{"compound": "ilmenite-type MgSiO3", "method": "r2SCAN meta-GGA", "computed energy band gap [eV]": 7.1, "experiment": "MgSiO3 (enstatite, Pbca): band gap 8.8 eV (300 K, normal-incidence specular reflectance)"}
{"compound": "tetragonal MgCdSi2As4", "space_group": "I-4", "method": "Boltzmann equation in the hybrid HSE06", "wave-like tunneling fraction of κL at 300 K from the Boltzmann transport equation with HSE06 [%]": 0.68, "highest-to-lowest directional ratio of lattice thermal conductivity κl at 300 K obtained by solving the BTE with HSE06": 1.13, "lowest principal lattice thermal conductivity (LTC) at 300 K from an HSE06 phonon BTE calculation [W/(m K)]": 9.70, "average phonon broadening relative to mode frequency at 300 K from the BTE with the HSE06 hybrid functional [%]": 0.72, "directionally averaged HSE06 κL at 300 K [W/(m K)]": 10.5}